Calculations on the band of the Si-O stretch of OH bonded to Si (mixed with the motion of the slab's own bonds; the higher in wavenumber of 2 such; one mode per cell) at the reacting site before the step Al-O-H* + HfCl4 → Al-O-HfCl3* + HCl (earlier: AlMe3 monomer binds at O-H and loses Me as CH4, then H2O replaces the grafted group's Me with OH, releasing CH4 (twice)) on α-cristobalite SiO2(101) with 4.9 single silanols per nm² (1.6 nm² cell) with rev-vdW-DF2 yield a mean bond length ⟨r⟩ of the stretching bonds of 1.628 Å.

Calculations on the band of the Ge-N stretch of N bonded to two C and Ge (mixed with the motion of the slab's own bonds; the lower in wavenumber of 2 such; one mode per cell) at the reacting site after the step Ge-H* + Hf(NEtMe)4 → Ge-NEtMe* + HfH(NEtMe)3 on Ge(100)-(2×1), with one H on each dimer atom (1.3 nm² cell) with PBEsol (remark: the product may have lower forms) yield a mean bond length ⟨r⟩ of the stretching bonds of 1.858 Å.

With PBEsol, we obtain for the band of the antisymmetric Hf-O stretch of OH bonded to two Hf (the higher in wavenumber of 2 such; one mode per cell) at the reacting site after the step O-HfCl3* + H2O → O-HfCl2(OH)* + HCl (earlier: HfCl4 binds at O-H and loses Cl as HCl) on amorphous HfO₂ surface with 6.7 OH groups per nm² (1.2 nm² supercell) (remark: one small patch, and a learned potential made the glass; the product may have lower forms) a mean bond length ⟨r⟩ of the stretching bonds of 2.075 Å.

With rev-vdW-DF2, we obtain for the band of the Si-O stretch of OH bonded to Ga and Si (one mode per cell) at the reacting site after the step O-SiH2(NHtBu)* + H2O → O-SiH2(OH)* + tBuNH2 (earlier: SiH2(NHtBu)2 binds at O-H and loses NHtBu as tBuNH2) on amorphous InGaZnO4 with 6.9 OH per nm² (1.2 nm² cell) (remark: one small patch, and a learned potential made the glass; the product may have lower forms) a mean bond length ⟨r⟩ of the stretching bonds of 1.686 Å.

With rev-vdW-DF2, we obtain for the band of the Si-H stretch of SiH bonded to two Si and Sn (one mode per cell) at the reacting site after the step H* + H* → H2(g) (at neighbouring atoms of two dimers in one row (Si-H and Sn-H)) on H/Si(001)-(2×1) (2.4 nm² supercell) (remark: the product may have lower forms) a mean bond length ⟨r⟩ of the stretching bonds of 1.510 Å.

With r²SCAN+rVV10, we obtain for the band of the O-H stretch of OH bonded to two Al (the higher in wavenumber of 2 such; 3 modes per cell) at the reacting site before the step Ru(chd)(CO)3 → Ru(chd)(CO)2* + CO (chd = 1,3-cyclohexadiene) on surface-hydroxylated α-Al₂O₃(0001) with bridge-bonded OH at an areal density of 15.3 nm⁻² (1.4 nm² supercell) a mean bond length ⟨r⟩ of the stretching bonds of 0.957 Å and a bond-projected interatomic force constant in Cartesian coordinates of 51.1 eV/Å².

Calculations on the band of the C-H stretch of CH3 bonded to O (the highest in wavenumber of 3 such; one mode per cell) at the reacting site before the step OMe* + H* → MeOH (earlier: MeOH dissociates at a bond to H) on bare Ir(111) (1.0 nm² cell) with rev-vdW-DF2 yield a mean bond length ⟨r⟩ of the stretching bonds of 1.106 Å.

Calculations on the band of the N-H stretch of weakly hydrogen-bonded NH bonded to three Al (the lower in wavenumber of 2 such; one mode per cell) at the reacting site after the step O-H* + MoO2Cl2 → O-MoO2Cl* + HCl on (10-10) surface of AlN with one OH group bonded to each outermost aluminum and one hydrogen atom to each outermost nitrogen (0.9 nm² supercell) with PBEsol (remark: the product may have lower forms) yield a mean bond length ⟨r⟩ of the stretching bonds of 1.040 Å.

Calculations on the band of the N-H stretch of hydrogen-bonded NH bonded to two Si (the lower in wavenumber of 2 such; one mode per cell) at the reacting site after the step N-H* + SiHCl3 → N-SiHCl2* + HCl on (0001) surface of β-Si₃N₄ bearing 6.0 NH₂ and 6.0 NH per square nanometer (1.5 nm² supercell) with r²SCAN+rVV10 (remark: the product may have lower forms) yield a mean bond length ⟨r⟩ of the stretching bonds of 1.029 Å, a bond-projected interatomic force constant in Cartesian coordinates of 34.4 eV/Å² and a H···N hydrogen-bond length of 1.90 Å.

Calculations on the band of the C-C stretch of CH bonded to two C and Mo (mixed with the C-C stretch of CH bonded to two C and two Mo; bend of CH bonded to two C and two Mo; one mode per cell) at the reacting site after the step RuCp2 → Ru(C5H5)* + C5H5* on adsorbate-free Mo(110) (1.1 nm² supercell) with rev-vdW-DF2 (remark: the product may have lower forms) yield a mean bond length ⟨r⟩ of the stretching bonds of 1.445 Å.

Calculations on the band of the symmetric Ru-C stretch of CH2 bonded to C and two Ru (one mode per cell) at the reacting site after the step Et* → CH2=CH2* + H* (earlier: Et is adsorbed alone) on adsorbate-free Ru(0001) (1.0 nm² supercell) with rev-vdW-DF2 (remark: the product may have lower forms) yield a mean bond length ⟨r⟩ of the stretching bonds of 2.221 Å.

With rev-vdW-DF2, we obtain for the band of the O-H stretch of hydrogen-bonded OH bonded to three Ti (the lower in wavenumber of 2 such; one mode per cell) at the reacting site after the step O-H* + MoO2Cl2 → O-MoO2Cl* + HCl on TiN(111) terminated by a full O layer in the next N positions, with H bound to one O in three (0.9 nm² supercell) (remark: an idealized termination; the product may have lower forms) a mean bond length ⟨r⟩ of the stretching bonds of 0.992 Å.